Simulation summary

Within ωB97M-V//r2SCAN+rVV10, the reaction [C6H4N3]* + Hf(NMe2)4 → NMe2* + [C6H4N3]Hf(NMe2)3 (Hf(NMe2)4 = tetrakis(dimethylamido)hafnium) at a full inhibitor layer of benzotriazole (bound by benzotriazole + OH* → C6H4N3* + H2O; 2.1 per nm²) on amorphous SiO₂ surface bearing 4.1 OH groups per nm² (A = 1.45 nm² per cell) (remark: not checked against measurements; an unconfirmed saddle; one patch of a glass that a learned potential made; the slab has a lower form) is found to have an energy of the transition state with respect to the separated reactants of -0.44 eV and a surface reaction barrier starting from the adsorbed state of 0.56 eV.
Within r2SCAN+rVV10, the reaction [C2H3O2]* + Ru(tmm)(CO)3 → [C2H3O2]Ru(tmm)(CO)2* + CO (Ru(tmm)(CO)3 = tricarbonyl(trimethylenemethane)ruthenium) at a full inhibitor layer of acetic acid (bound by AcOH + OH* → C2H3O2* + H2O; 4.1 per nm²), less one molecule per cell, on amorphous TiO₂ surface bearing 4.1 OH groups per nm² (A = 1.46 nm² per cell) (remark: not checked against measurements; an unconfirmed saddle; one patch of a glass that a learned potential made) is found to have an energy of the transition state with respect to the separated reactants of 1.23 eV and a surface reaction barrier starting from the adsorbed state of 2.02 eV.